Simulation summary

amorphous SiO₂ with 4.1 OH/nm², reaction O-H* + Ru(acac)3 → O-Ru(acac)2* + Hacac (Ru(acac)3 = tris(acetylacetonato)ruthenium) at a full inhibitor layer of bis(dimethylamino)dimethylsilane (bound by SiMe2(NMe2)2 + H* → SiC4H12N* + C2H7N; 2.1 per nm²), supercell area of 1.45 nm² by optB88-vdW//r²SCAN+rVV10 (remark: not checked against measurements; crowded by its periodic images; one patch of a glass that a learned potential made; the slab has a lower form) => activation barrier (from the adsorbed state) 3.09 eV
Si(100)(2×1)-Cl, one Cl atop each dimer atom, etch step (*Si)2(*SiCl)SiCl + H(g) → (*Si)2SiHCl + *SiCl• (H• breaking the Si-Si dimer bond), cell area 1.18 nm² by r²SCAN+rVV10 (remark: this method missed its lab check on barriers; no saddle was found; semilocal DFT tends to lower or remove radicals' barriers; the barrier from the intact adsorbed state is unknown) => activation barrier (from the start of the path) 0.00 eV